Computed values

ordered Hf0.25Zr0.75O2 [P-42m]
functional: DFT (PBE)
density: 7.000 g/cm3
mean nearest-neighbor separation: 2.071 Å